{"compound": "ordered In0.2Ga0.8N", "space_group": "I-4, No. 82", "method": "DFT (PBEsol)", "compression modulus [GPa]": 175}
{"compound": "NbInO2S2", "space_group": "P2_1, No. 4", "system": "-1.6% biaxial strain in the (001) plane", "method": "HSE06@PBE", "computed smallest valence-to-conduction band gap at the same k-point [eV]": 2.903}
{"compound": "ordered NaFeP0.25As0.75", "space_group": "Pmm2, No. 25", "method": "DFT (PBEsol)", "formation enthalpy [eV per atom]": -0.36}
{"compound": "Mg2SSe", "space_group": "P-4m2", "system": "+2% biaxial strain in the (001) plane", "method": "DFT-LDA", "average ε∞": 4.484, "static refractive index n(0) averaged over directions": 2.118, "signed birefringence (nε − nω)": -0.002}
{"compound": "Ga5In3N8", "space_group": "P3m1", "method": "PET-OMat-S (machine-learned potential)", "remark": "without LO-TO splitting", "top zone-centre optical mode [cm⁻¹]": 675}
{"compound": "baddeleyite-type NbNO", "system": "+3% biaxial strain in the (001) plane", "method": "DFT (PBE)", "remark": "doubtful", "average electron effective mass [mₑ]": 0.79}
{"compound": "B2 TiZn", "space_group": "Pm-3m", "method": "r2SCAN meta-GGA", "volume per atom [Å^3/atom]": 15.3}
{"compound": "Zr5Hf2CN6", "space_group": "Cm, No. 8", "system": "+2.4% biaxial strain in the (001) plane", "method": "DFT (PBEsol)", "volume per atom [Å^3/atom]": 12.2}
{"compound": "intermetallic MnPb", "space_group": "P2_13, No. 198", "method": "SCAN", "mean density of states in a window of roughly ±0.2 eV centred on EF [states/eV per atom]": 0.646, "DOS spin polarization near EF [%]": -44.76, "maximum local spin moment [μB]": 3.755}
{"compound": "Cs2Pb2Cl3Br3", "space_group": "Pmmm", "system": "+1.6% uniaxial strain along [010]", "method": "DFT (PBEsol)", "average electron effective mass [mₑ]": 0.20}
{"compound": "Pb4Sn4C5Ge3", "space_group": "P3m1, No. 156", "method": "DFT (PBE)", "computed energy band gap [eV]": 0.00}
{"compound": "Sn2CGe", "space_group": "P3m1, No. 156", "method": "DFT (PBEsol)", "formation enthalpy [eV per atom]": 0.64}
{"compound": "ordered In0.5Al0.5Sb", "space_group": "R3m, No. 160", "method": "CHGNet 0.3.0 (machine-learned potential)", "volume per atom [Å^3/atom]": 33.2}
{"compound": "intermetallic Fe7Co4Ni3", "space_group": "P4/mmm, No. 123", "system": "at 8 GPa", "method": "DFT (PBEsol)", "mean density of states in a window of roughly ±0.4 eV centred on EF [states/eV per atom]": 1.059, "DOS spin polarization near EF [%]": -66.04, "maximum local spin moment [μB]": 2.668}
{"compound": "BiIr2NbS8", "space_group": "Pmn21", "system": "-2% biaxial strain in the (001) plane", "method": "r2SCAN+D3(BJ)", "E(ε) − E(0) [meV atom⁻¹]": 10.89, "average in-plane stress (tensile positive) [GPa]": -4.343}
{"compound": "In2B4N3P3", "space_group": "Cm", "method": "DFT (PBEsol)", "mean density of states in a window of roughly ±0.4 eV centred on EF [states/eV per atom]": 0.173}